According to HSE06 ΔSCF on r2SCAN+rVV10 geometries, an S atom (in SH; bonded to H, and to Si of the surface; donating an H bond to N) of the adsorbed product of the step NH2* + H2S → SH* + NH3 on β-Si₃N₄(10-10) surface with 4.5 NH₂ and 4.5 NH groups per nm² (adsorption density 0.76 nm⁻²) (remark: not checked against measurements; the product may have lower forms) has a S 2p3/2 BE shift from S with 2 bonded H neighbors in H₂S vapor of -4.10 eV.